Calculated properties

At the rev-vdW-DF2 level, Nb$_2$ZrSe$_6$ (C2/m) shows a mean density of states in a window of roughly ±0.2 eV centred on E$_F$ of 0.566 states/eV per atom.
According to r2SCAN, PbHgSeTe (P4mm) (cell parameters taken from PbSnSeTe) has a mean density of states in a window of roughly ±0.2 eV centred on E$_F$ of 0.550 states/eV per atom.
According to PBEsol, Ni3AlGa2 (P4/mmm) (at 2.5 GPa) has a mean density of states in a window of roughly ±0.2 eV centred on E$_F$ of 0.428 states/eV per atom.
According to rVV10, PtTaNbTe$_6$ (Cm) (+1.5% (001) biaxial strain) has a mean density of states in a window of roughly ±0.2 eV centred on E$_F$ of 0.285 states/eV per atom, an energy difference ΔE with respect to the unstrained lattice of 2.819 meV per atom and a mean in-plane stress σ$_∥$ (positive = tensile) of 1.008 GPa.
At the r2SCAN level, ScPTe (P4/nmm) shows a mean density of states in a window of roughly ±0.2 eV centred on E$_F$ of 0.409 states/eV per atom.
At the AM05 level, MoRh$_8$ (I4/mmm) shows a mean density of states in a window of roughly ±0.2 eV centred on E$_F$ of 1.016 states/eV per atom.
At the PBEsol level, Na2MoF6 (P-31m) shows a mean density of states in a window of roughly ±0.2 eV centred on E$_F$ of 0.885 states/eV per atom, a spin polarization near the Fermi level of 100 % and a maximum local spin moment of 1.688 μB.
At the r2SCAN level, rock salt aluminum monophosphide (Fm-3m) shows a mean density of states in a window of roughly ±0.2 eV centred on E$_F$ of 0.283 states/eV per atom, a Fermi velocity averaged over the Fermi surface of 6.425 10⁵ m/s, a G$_H$ of 55.66 GPa, a Young's modulus (Voigt–Reuss–Hill average) of 143.0 GPa, an elastic stiffness coefficient c$_{11}$ of 201.0 GPa and an elastic stiffness coefficient c$_{12}$ of 65.47 GPa.
At the r2SCAN+rVV10 level, ZrNiPdSi$_2$ (I-4m2) shows a mean density of states in a window of roughly ±0.2 eV centred on E$_F$ of 0.561 states/eV per atom.
According to WC, Hf$_2$Zr$_4$CoSn$_2$ (Amm2) has a mean density of states in a window of roughly ±0.2 eV centred on E$_F$ of 1.011 states/eV per atom.
According to r2SCAN, Sc4PdAg2Ga (R-3m) has a mean density of states in a window of roughly ±0.2 eV centred on E$_F$ of 0.723 states/eV per atom, a G$_H$ of 36.27 GPa, a Young's modulus (Voigt–Reuss–Hill average) of 96.61 GPa, an elastic stiffness coefficient c$_{11}$ of 150.1 GPa, an elastic stiffness coefficient c$_{12}$ of 75.05 GPa and an elastic stiffness coefficient c$_{13}$ of 62.07 GPa.
At the rev-vdW-DF2 level, RuPt$_4$Zn (P4/mmm) shows a mean density of states in a window of roughly ±0.2 eV centred on E$_F$ of 0.833 states/eV per atom.
According to r2SCAN, NiAg2CuSn4 (C2/m) has a mean density of states in a window of roughly ±0.2 eV centred on E$_F$ of 0.337 states/eV per atom.
According to HSE06, ZrGa (Cmcm) (on the lattice of ZrSi) has a mean density of states in a window of roughly ±0.2 eV centred on E$_F$ of 0.429 states/eV per atom and a Fermi velocity averaged over the Fermi surface of 5.610 10⁵ m/s.
At the HLE17 level, LaRu$_2$GeSi (I4mm) (+1.5% (001) biaxial strain) shows a mean density of states in a window of roughly ±0.2 eV centred on E$_F$ of 0.546 states/eV per atom.
At the HSE06+D3(BJ) level, Sn$_3$Se$_4$Te$_2$ (P-6m2) (remark: doubtful) shows a mean density of states in a window of roughly ±0.2 eV centred on E$_F$ of 0.338 states/eV per atom.
At the r2SCAN level, CoAg (R-3m) (-0.8% (0001) biaxial strain) shows a mean density of states in a window of roughly ±0.2 eV centred on E$_F$ of 0.487 states/eV per atom, a Fermi velocity averaged over the Fermi surface of 5.771 10⁵ m/s, a spin polarization near the Fermi level of -48.28 %, a maximum local spin moment of 2.051 μB, an orbital moment m$_{orb}$ of the most strongly magnetic element of 0.100 μB and an energy difference ΔE with respect to the unstrained lattice of 1.991 meV per atom.
According to r2SCAN, D022 TaPd3 (I4/mmm) (-0.5% biaxial strain in the (110) plane) has a mean density of states in a window of roughly ±0.2 eV centred on E$_F$ of 0.339 states/eV per atom, a Fermi velocity averaged over the Fermi surface of 5.570 10⁵ m/s, an energy difference ΔE with respect to the unstrained lattice of 1.010 meV per atom and a mean in-plane stress σ$_∥$ (positive = tensile) of -2.136 GPa.
At the HSE12 level, PdCo$_3$GeSi$_3$ (R3) shows a mean density of states in a window of roughly ±0.2 eV centred on E$_F$ of 0.266 states/eV per atom.
At the rMS-RPBEl level, CoNiCu (P3m1) (at 8 GPa) shows a mean density of states in a window of roughly ±0.2 eV centred on E$_F$ of 0.903 states/eV per atom, a Fermi velocity averaged over the Fermi surface of 3.454 10⁵ m/s, a spin polarization near the Fermi level of -65.66 % and a maximum local spin moment of 1.813 μB.
According to rVV10, Pu4BiP3 (Pm-3m) has a mean density of states in a window of roughly ±0.2 eV centred on E$_F$ of 2.375 states/eV per atom, a spin polarization near the Fermi level of 99.29 % and a maximum local spin moment of 4.785 μB.
According to mTASK, Sn$_4$ZnTe$_5$ (I4/mmm) has a mean density of states in a window of roughly ±0.2 eV centred on E$_F$ of 0.041 states/eV per atom.
According to r2SCAN+SOC, TaRu$_2$In (Fm-3m) (remark: doubtful: the average over energy may be far from the value at the Fermi level itself, and can even change the other way) has a mean density of states in a window of roughly ±0.2 eV centred on E$_F$ of 0.128 states/eV per atom.
According to HSE06, 4H-metallic silver (P6$_3$/mmc) (uniaxial strain ∥ [11-20]: -1%) has a mean density of states in a window of roughly ±0.2 eV centred on E$_F$ of 0.239 states/eV per atom and a Fermi velocity averaged over the Fermi surface of 15.81 10⁵ m/s.
According to LDA, NbS (P-6m2) (+0.75% biaxial strain in the (0001) plane) has a mean density of states in a window of roughly ±0.2 eV centred on E$_F$ of 0.586 states/eV per atom, a Fermi velocity averaged over the Fermi surface of 5.842 10⁵ m/s, an energy difference ΔE with respect to the unstrained lattice of 1.600 meV per atom and a mean in-plane stress σ$_∥$ (positive = tensile) of 2.475 GPa.
At the r2SCAN level, Ag$_2$ZnSi$_2$ (C2/m) shows a mean density of states in a window of roughly ±0.2 eV centred on E$_F$ of 0.300 states/eV per atom.
According to LDA, Sr2NiReO6 (I4/m) has a mean density of states in a window of roughly ±0.2 eV centred on E$_F$ of 0.682 states/eV per atom, a spin polarization near the Fermi level of 0.24 % and a maximum local spin moment of 1.345 μB.
According to r2SCAN, TaCrSi$_3$C$_5$ (P3m1) has a mean density of states in a window of roughly ±0.2 eV centred on E$_F$ of 0.235 states/eV per atom, a spin polarization near the Fermi level of -29.63 % and a maximum local spin moment of 2.280 μB.
According to WC, HfIr$_3$ (Pm-3m) (under 2 GPa pressure) has a mean density of states in a window of roughly ±0.2 eV centred on E$_F$ of 0.702 states/eV per atom and a Fermi velocity averaged over the Fermi surface of 4.998 10⁵ m/s.
According to LDA (VWN), MnIr$_2$Ge (Fm-3m) (cell parameters taken from ZnIr$_2$Ge) has a mean density of states in a window of roughly ±0.2 eV centred on E$_F$ of 0.824 states/eV per atom, a Fermi velocity averaged over the Fermi surface of 2.719 10⁵ m/s, a spin polarization near the Fermi level of -18.96 % and a maximum local spin moment of 3.528 μB.
At the LDA level, Sc4PdCu2Ga (R-3m) shows a mean density of states in a window of roughly ±0.2 eV centred on E$_F$ of 0.773 states/eV per atom.
According to BEEF-vdW, BaRu$_2$Ge$_2$ (Fddd) (under 1.5 GPa pressure) has a mean density of states in a window of roughly ±0.2 eV centred on E$_F$ of 0.299 states/eV per atom.